Relaxed structures from a DFT study of the aqueous cleavage of the Si-O bond of Si(NH2)(OH)2-OSiH3 (a cluster model of silicon oxynitride) by HF with HCl; 3 further explicit waters, its parts already together

They can include metastable forms and fragments. Learned potentials proposed many of the starting structures.

The reactants' complex (1 Cl, 1 F, 15 H, 1 N, 6 O and 2 Si atoms, singlet), relaxed in B3LYP-D4 in a continuum of water:
26
pbc="F F F"
N -0.148 -1.113 0.987
Si -0.758 -0.798 -0.703
O -1.054 0.779 -0.809
O 0.358 -1.395 -1.704
O -2.109 -1.649 -0.813
Si -3.728 -1.835 -1.095
F -0.768 1.151 2.627
Cl 2.951 0.209 -1.942
O 1.312 1.997 1.77
O 2.583 -0.331 1.113
O 1.018 2.445 -0.929
H 0.881 -0.934 1.07
H -0.594 -0.49 1.686
H 1.18 2.318 0.846
H 1.217 -0.908 -1.836
H -4.051 -1.33 -2.449
H -4.033 -3.279 -0.997
H -4.489 -1.077 -0.075
H 0.97 3.261 -1.451
H 1.877 1.193 1.654
H -0.306 -2.083 1.289
H 0.117 1.545 2.262
H 2.864 -0.208 0.174
H 3.305 -0.804 1.555
H -0.318 1.45 -0.887
H 1.721 1.886 -1.343

The products' complex (1 Cl, 1 F, 15 H, 1 N, 6 O and 2 Si atoms, singlet), relaxed in B3LYP-D4 in a continuum of water:
26
pbc="F F F"
N 1.866 -0.261 0.273
Si 0.946 0.271 1.893
O 0.673 1.735 1.151
O 2.371 -0.033 2.701
O -1.709 0.637 -1.497
Si -2.328 1.933 -0.648
F 0.115 0.717 3.317
Cl 0.992 0.726 -2.839
O -0.113 -1.021 1.63
O 0.601 -2.317 -2.259
O -1.221 -1.727 -0.57
H 2.038 -1.27 0.23
H 1.382 0.002 -0.599
H -0.5 -2.049 -1.236
H 2.331 0.118 3.656
H -3.663 2.263 -1.204
H -1.426 3.098 -0.785
H -2.48 1.546 0.773
H -1.525 -0.826 -0.928
H 2.785 0.189 0.225
H -0.838 0.748 -1.979
H -0.786 -1.123 2.321
H 0.275 -2.812 -3.028
H 0.796 -1.406 -2.592
H -0.752 -1.504 0.312
H 0.167 2.367 1.681

An intermediate (1 Cl, 1 F, 15 H, 1 N, 6 O and 2 Si atoms, singlet), relaxed in B3LYP-D4 in a continuum of water:
26
pbc="F F F"
N 1.608 0.581 0.025
Si -0.222 1.132 -0.288
O -0.53 0.732 1.305
O -0.273 -0.038 -1.503
O 0.349 2.638 -0.661
Si -0.312 4.073 -1.136
F -1.849 1.568 -0.576
Cl 2.539 -2.605 0.722
O -1.611 -3.032 0.639
O 0.16 -2.572 -1.083
O -0.042 -1.785 2.429
H 2.029 1.135 0.778
H 1.748 -0.41 0.282
H -1.442 0.904 1.586
H -1.095 -0.028 -2.018
H -1.251 4.59 -0.11
H 0.806 5.031 -1.302
H -1.026 3.926 -2.427
H 0.816 -2.064 2.038
H -1.117 -2.634 1.41
H 2.186 0.745 -0.806
H -1.733 -3.971 0.852
H -0.614 -2.826 -0.417
H 1.014 -2.635 -0.538
H 0.03 -1.587 -1.295
H -0.169 -0.869 2.094

The products' complex (1 Cl, 1 F, 15 H, 1 N, 6 O and 2 Si atoms, singlet), relaxed in B3LYP-D4 in a continuum of water:
26
pbc="F F F"
N 2.349 1.115 -1.871
Si 1.107 -0.102 -1.366
O 1.474 -0.626 0.102
O -0.278 0.626 -1.637
O -1.006 -2.612 1.625
Si -1.504 -3.195 0.164
F 1.374 -1.317 -2.37
Cl 1.258 1.327 2.4
O 2.104 3.16 -0.023
O -2.455 0.34 -0.311
O -1.537 -0.016 2.216
H 2.201 1.476 -2.824
H 2.312 1.952 -1.218
H 1.399 -0.023 0.896
H -1.144 0.499 -1.111
H -0.917 -2.436 -0.968
H -1.041 -4.601 0.1
H -2.983 -3.153 0.031
H -0.691 0.476 2.352
H 1.378 3.761 -0.255
H 1.798 2.696 0.791
H -1.208 -1.672 1.864
H -2.204 0.286 0.646
H 3.311 0.75 -1.84
H -3.016 1.127 -0.392
H -2.081 0.164 2.999

An intermediate (1 Cl, 1 F, 15 H, 1 N, 6 O and 2 Si atoms, singlet), relaxed in B3LYP-D4 in a continuum of water:
26
pbc="F F F"
N 2.296 -0.231 -2.124
Si 0.823 -0.672 -0.979
O 1.904 -1.257 0.115
O 0.333 0.887 -1.017
O -0.623 -1.214 0.058
Si -2.033 -2.019 -0.439
F 0.259 -1.671 -2.142
Cl -0.857 2.414 2.868
O -1.981 1.667 0.042
O 1.638 2.637 0.858
O -0.562 -0.599 2.442
H 2.869 -1.048 -2.363
H 1.984 0.183 -3.009
H 1.564 -1.695 0.909
H -0.554 1.139 -0.629
H -2.599 -1.31 -1.602
H -1.701 -3.418 -0.774
H -2.939 -1.954 0.726
H 0.276 -0.884 2.84
H -2.31 2.464 -0.402
H -1.714 1.971 0.943
H -0.59 -0.915 1.102
H 1.293 2.074 0.137
H 2.927 0.451 -1.69
H 0.917 2.616 1.524
H -0.622 0.384 2.604
